Si substituting for Ti at the coincidence interface of C54 TiSi2(001) with N-terminated TiN(111), most stable site, one antisite atom per 1.38 nm², matched at 7:19 surface cells, rotated by 4.2°, TiN strained by -3.1% and -3.6%, with a the shortest axis and c the longest by r2SCAN (remark: an idealized interface, with no sites tried inside the TiN) -> shortest Si-N bond length at the antisite atom 1.79 Å, nearest-neighbour Si-Si distance of the antisite atom 2.41 Å, Bader charge of the antisite Si atom 2.12 e, V_Voronoi of the Si antisite atom 11.2 Å3